Ti2Pd9Al (space group P4/mmm) by PBEsol => electronic density of states near the Fermi level (within about 0.4 eV) 0.491 states/eV per atom
AgCuAu2Sn2 (space group Cmme) by PET-OMat-S (machine-learned potential) => lowest optical-branch frequency at the BZ center (negative for an imaginary mode) 30.56 cm^-1
GaBiTe2 (space group R-3m) by r2SCAN => V/N 31.1 Å3/atom
ZrIr2Ni (space group P4/mmm), substitutional Co on the Ni site (Co(Ni)), 1 in 8 by r2SCAN => electronic density of states near the Fermi level (within about 0.4 eV) 0.721 states/eV per atom
FrGaSSe (space group P-1) by PBEsol => effective mass of electrons 0.24 m_0
(100) YScGa surface (space group P4/nmm), 10.6 Å film by LDA => work function 2.53 eV
SrCaIr3Rh (space group R3m) by PET-MAD-S 1.6 (machine-learned potential) => V/N 18.4 Å3/atom
wurtzite InAs, substitutional Pb on the In site (Pb(In)), 1 in 24 by LDA (remark: doubtful) => total spin magnetic moment of the cell 0.006 μB, largest on-site spin moment 0.000 μB
half-Heusler TiPtGe (space group F-43m), substitutional La on the Ti site (La(Ti)), 1 in 8 by B3PW91 (remark: doubtful) => total spin magnetic moment of the cell 0.249 μB, largest on-site spin moment 0.026 μB
MgIrAgIn (space group F-43m), (110) surface, 6.8 Å film by HSE06 => computed energy band gap 0.00 eV
ordered In0.6Al0.4P (space group C2/m), substitutional Zn on the Al site (Zn(Al)), 1 in 6 by PET-OMAD-S (machine-learned potential) => energy of substitution 1.02 eV
(010) ordered Sn0.25Ge0.75 surface (space group Imm2), 6.8 Å film, hydrogen-capped by HISS => computed Eg (direct) 0.845 eV
Y2PtAl (space group P4/mmm), neutral Y-on-Al antisite, 32-atom cell, from the pure elements by r2SCAN+SOC (remark: doubtful: it includes the strain energy of another functional's geometry) => defect formation energy 1.64 eV
CoNi2Sn4 (space group R-3m), substitutional Fe on the Ni site (Fe(Ni)), 1 in 8 by HSE06 => electronic density of states near the Fermi level (within about 0.4 eV) 0.316 states/eV per atom, DOS spin polarization near EF -7.28 %, largest on-site spin moment 2.853 μB
Ga5AlN5As (space group P3m1), substitutional Zn on the Ga site (Zn(Ga)) (site 1 of 5), 1 in 20 by PBEsol (remark: doubtful) => energy of substitution 0.31 eV
ordered Y3In0.75Al0.25 (space group P4/mmm) by TM => electronic density of states near the Fermi level (within about 0.4 eV) 1.220 states/eV per atom